DFT results

Task: estimate the r2SCAN result for ordered ZrAs0.25P0.75 in P-6m2, No. 187.
Answer: ρ 5.79 g/cc, energy relative to the most stable decomposition products 1 meV per atom, cohesive energy 6.00 eV/atom and DOS(EF) 0.29 per eV per atom

Q: What does HSEsol give for CoAl(BO3)2 in R-3?
A: The computed electronic band gap is 4.23 eV.

Task: estimate the r2SCAN result for B4Mg3O in R-3m, No. 166.
Answer: heat of formation -0.87 eV/atom

Q: What does r2SCAN give for C4Hf3Ta in R-3m, No. 166?
A: The √⟨v_F²⟩ is 7.48 10⁵ m/s, the plasma frequency along the a axis is 5.04 eV, the plasma frequency ωp along b is 5.04 eV and the c-axis plasma energy ħω_p is 4.60 eV.

Q: What does r2SCAN give for alpha-Si4Zr5?
A: The ρph(300 K) along the most conductive axis is 67.38 micro-ohm cm.

Q: What does r2SCAN+rVV10 give for CaO3Se in Pnma, No. 62?
A: The net magnetization is 0.00 μ_B/atom.

Q: What does r2SCAN, for the best-conducting or the mean polarisation give for InNb6S24Ta2 in C2/m, No. 12 (remark: above a zero of ε1 at 2.75 eV that is too damped to count)?
A: The ħω_p of the lowest plasmon (most conductive polarisation or polarisation average) is 21.03 eV.

Task: estimate the r2SCAN+rVV10 result for Ge3Se2Te in P3m1, No. 156.
Answer: ρ 5.75 g/cc, energy relative to the most stable decomposition products 55 meV per atom and cohesive energy 3.48 eV/atom

Q: What does r2SCAN give for orthorhombic F3Y?
A: The computed electronic band gap is 8.67 eV.

Q: What does r2SCAN, from the optical spectrum give for IrLaSr4 in I4/m, No. 87?
A: The free-carrier plasma frequency ωp is 2.27 eV.

Q: What does r2SCAN+rVV10 give for InPt2Te3 in P-3m1, No. 164?
A: The bulk modulus B is 56 GPa.

Task: estimate the PBEsol result for HfLuN2 in I4_1/amd, No. 141.
Answer: heat of formation -1.94 eV/atom

Task: estimate the strained cells' levels (r2SCAN, without spin-orbit coupling) result for Ca3Ce3La7N13 in R3, No. 146 (temperature: 600, bands: hse06, carriers: electrons, doping: 19).
Answer: CBM deformation potential E_def 3.2 eV

Task: estimate the r2SCAN+rVV10 result for CsInSb4 in C2/c, No. 15.
Answer: atomic volume 40.2 Å³/atom

Q: What does r2SCAN+U give for MoO4Pb2 in P-42_1c, No. 114?
A: The mean linear CTE at 300 K (r2SCAN+U, full QHA) is 6.9 ppm/K and the absolute ratio of negative- to positive-Grüneisen mode contributions to thermal expansion at 300 K, calculated with r²SCAN+U is 2 %.

Task: estimate the r2SCAN result for AlLi2S4Sc in C2, No. 5.
Answer: r2SCAN electronic dielectric constant 5.94

Task: estimate the r2SCAN+rVV10 result for zinc-blende InAs in F-43m.
Answer: ρ 5.60 g/cc, energy relative to the most stable decomposition products -274 meV per atom and cohesive energy 3.21 eV/atom
When InAs (F-43m) is measured, the density is 5.668 g/cm³ (zinc-blende, X-ray density from lattice constant) and the cohesive energy is 144 kcal/mol (zincblende).

Task: estimate the r2SCAN result for Ba8Hf3O24Zr5 in R-3m, No. 166.
Answer: atomic volume 14.8 Å³/atom

Q: What does HSE06, on the structure from r2SCAN, of the electrons alone, at long wavelengths give for LiO3 in Imm2?
A: The birefringence Δn is 0.459 and the refraction index is 1.689.

Q: What does r2SCAN give for K4O5Te in P-1, No. 2?
A: The heat of formation is -1.59 eV/atom.

Q: What does r2SCAN give for AsCsMoO8Ti in P3, No. 143?
A: The computed electronic band gap is 3.34 eV.

Q: What does r2SCAN give for K3Ge in P1?
A: The net magnetization is 0.00 μ_B/atom.

Task: estimate the r2SCAN result for BBeNZr2 in R3m, No. 160.
Answer: heat of formation -1.20 eV/atom

Task: estimate the Boltzmann equation in r2SCAN result for Cs2Li2O4Ti in P-1, No. 2 (temperature: 300).
Answer: r2SCAN direction-averaged lattice thermal conductivity κL at 300 K 1.03 W/m-K, lowest principal lattice thermal conductivity at 300 K from the phonon Boltzmann equation with r2SCAN force constants 0.79 W/m-K, κL anisotropy (max/min) at 300 K from the r²SCAN phonon BTE 1.49, mean ratio of phonon line width to phonon frequency at 300 K (DFT-BTE, r2SCAN) 5.80 % and ratio of coherence conductivity κc to total lattice thermal conductivity κL at 300 K (BTE with the r2SCAN functional) 29.00 %